orthorhombic ZnCaBaN2 in Cmcm / GGA-PBE / average distance from Ba to its 5 nearest neighbors 2.784 Å